Computed values

Q: What does DFT-PBEsol give for trigonal TiBaP2O8 in P-3m1 (remark: doubtful)?
A: The hole effective mass m_h* harmonically averaged over directions is 2.836 m_e.

Q: What does DFT (r2SCAN) give for orthorhombic MgSiAsP in I2_12_12_1?
A: The hole effective mass m_h* harmonically averaged over directions is 0.318 m_e.

Q: What does DFT-PBEsol give for monoclinic SnCa2GeSe4 in P2/m?
A: The hole effective mass m_h* harmonically averaged over directions is 0.315 m_e, the arithmetic mean of the Voigt and Reuss shear moduli is 32.70 GPa, the Hill-averaged Young's modulus is 81.94 GPa, the Poisson's ratio (Hill) is 0.253 and the polycrystalline longitudinal sound velocity is 4.509 km/s.

Q: What does DFT (r2SCAN) give for Mg3Hg2ZnTe6 in P3m1?
A: The hole effective mass m_h* harmonically averaged over directions is 0.192 m_e.

Task: estimate the DFT (r2SCAN) result for triclinic Hg4Mg2Se3S3 in P1.
Answer: hole effective mass m_h* harmonically averaged over directions 0.301 m_e, maximum phonon frequency at Γ (simulation cell) 351.3 cm⁻¹ and ΔE_mix vs. Cmc21 MgHg2S3 and Cmc21 MgHg2Se3 -6.229 meV per atom

Q: What does DFT-PBEsol give for tetragonal AgK5O2Po in P4/mmm?
A: The hole effective mass m_h* harmonically averaged over directions is 1.458 m_e, the arithmetic mean of the Voigt and Reuss shear moduli is 10.81 GPa, the Hill-averaged Young's modulus is 28.02 GPa, the C11 is 41.49 GPa and the C12 is 8.92 GPa.

Q: What does TASK give for TiSi6C7 in R3m?
A: The hole effective mass m_h* harmonically averaged over directions is 0.778 m_e.

Q: What does BLYP give for rhombohedral Cd3Mg2S3Se2 in R3m?
A: The hole effective mass m_h* harmonically averaged over directions is 0.379 m_e, the arithmetic mean of the Voigt and Reuss shear moduli is 18.11 GPa, the Hill-averaged Young's modulus is 48.44 GPa, the C11 is 79.47 GPa and the C12 is 37.12 GPa.

Q: What does DFT (r2SCAN) give for cubic Pb3BaF8 in Pm-3m?
A: The hole effective mass m_h* harmonically averaged over directions is 3.457 m_e and the maximum phonon frequency at Γ (simulation cell) is 330.5 cm⁻¹.

Q: What does EV93 give for BeCd4S2Te3 in R3m?
A: The hole effective mass m_h* harmonically averaged over directions is 0.346 m_e.

Q: What does DFT-PBEsol give for rhombohedral YInSc2N4 in R3m (remark: doubtful)?
A: The hole effective mass m_h* harmonically averaged over directions is 0.406 m_e.

Task: estimate the DFT (r2SCAN) result for monoclinic Sr3BaI4Br4 in Pm.
Answer: hole effective mass m_h* harmonically averaged over directions 0.933 m_e, maximum phonon frequency at Γ (simulation cell) 131.4 cm⁻¹ and ΔE_mix vs. Pnma BaIBr and Pnma SrIBr 3.800 meV per atom

Task: estimate the DFT (LDA) result for rhombohedral BiAg2NaBr6 in R3 (remark: doubtful).
Answer: hole effective mass m_h* harmonically averaged over directions 0.957 m_e

Q: What does DFT-PBEsol give for trigonal LuSc3O6 in P3m1?
A: The hole effective mass m_h* harmonically averaged over directions is 0.848 m_e, the C11 is 283.5 GPa, the C12 is 170.2 GPa, the C13 is 123.0 GPa and the C33 is 208.8 GPa.

Task: estimate the DFT-PBEsol result for trigonal TiHf2Pb3O9 in P3m1.
Answer: hole effective mass m_h* harmonically averaged over directions 0.704 m_e, arithmetic mean of the Voigt and Reuss shear moduli 39.72 GPa, Hill-averaged Young's modulus 108.9 GPa, C11 243.4 GPa and C12 118.5 GPa

Q: What does optB88-vdW give for trigonal HfSnSSe3 in P3m1?
A: The hole effective mass m_h* harmonically averaged over directions is 0.299 m_e.

Task: estimate the MS0 result for ScGaAlN3 in P-3m1.
Answer: hole effective mass m_h* harmonically averaged over directions 0.661 m_e

Q: What does DFT (r2SCAN) give for trigonal Zn3Cd2MgTe6 in P3m1?
A: The hole effective mass m_h* harmonically averaged over directions is 0.337 m_e.

Task: estimate the DFT-PBEsol result for monoclinic Ca6S5Te in C2/m.
Answer: hole effective mass m_h* harmonically averaged over directions 0.477 m_e, arithmetic mean of the Voigt and Reuss shear moduli 37.64 GPa, Hill-averaged Young's modulus 92.35 GPa, Poisson's ratio (Hill) 0.227 and polycrystalline longitudinal sound velocity 5.884 km/s

Q: What does DFT-PBEsol give for cubic AlIn2AgF6 in Fm-3m (remark: doubtful)?
A: The hole effective mass m_h* harmonically averaged over directions is 5.764 m_e.

Q: What does DFT (r2SCAN) give for monoclinic CdMgSi2Sb2P2 in C2?
A: The hole effective mass m_h* harmonically averaged over directions is 0.242 m_e, the maximum phonon frequency at Γ (simulation cell) is 434.4 cm⁻¹ and the ΔE_mix vs. I-4 MgCdSi2P4 and I-4 MgCdSi2Sb4 is 55.30 meV per atom.

Task: estimate the hybrid DFT (HSE06) result for monoclinic AlHg2AgSe2S2 in Cm (remark: doubtful).
Answer: hole effective mass m_h* harmonically averaged over directions 0.447 m_e

Q: What does r²SCAN+D3(BJ)-ATM give for YLuNb2O8 in Cm (remark: doubtful)?
A: The hole effective mass m_h* harmonically averaged over directions is 9.273 m_e.

Task: estimate the AM05 result for cubic PtYLiSi in F-43m.
Answer: hole effective mass m_h* harmonically averaged over directions 0.288 m_e, C11 167.2 GPa and C12 91.95 GPa

Q: What does DFT-PBEsol give for trigonal ordered NaSe0.25S0.75 in P3m1 (remark: doubtful)?
A: The hole effective mass m_h* harmonically averaged over directions is 0.765 m_e.

Task: estimate the SOGGA result for trigonal CdNa2Te2 in P3m1.
Answer: hole effective mass m_h* harmonically averaged over directions 0.247 m_e

Q: What does MS0 give for triclinic Ru2Ca3Sr5N8 in P1 (remark: doubtful: the gap is so narrow that the bands may be inverted)?
A: The hole effective mass m_h* harmonically averaged over directions is 1.706 m_e.

Task: estimate the DFT (LDA) result for cubic Al2RuTi in F-43m.
Answer: hole effective mass m_h* harmonically averaged over directions 0.602 m_e

Task: estimate the MVS result for monoclinic Ga2In2S5Se in C2.
Answer: hole effective mass m_h* harmonically averaged over directions 0.785 m_e

Task: estimate the r²SCAN+D3(BJ) result for In2Al2Te3S3 in Cm.
Answer: hole effective mass m_h* harmonically averaged over directions 0.474 m_e and maximum phonon frequency at Γ (simulation cell) 450.6 cm⁻¹

Task: estimate the SCAN+rVV10 result for tetragonal Mg4Na2Cs2As3P in I4mm.
Answer: hole effective mass m_h* harmonically averaged over directions 0.660 m_e and ΔE_mix vs. P4mm CsNaMg2P2 and P4mm CsNaMg2As2 6.003 meV per atom

Task: estimate the DFT-PBEsol result for tetragonal GaAu2BS4 in I-4.
Answer: hole effective mass m_h* harmonically averaged over directions 0.673 m_e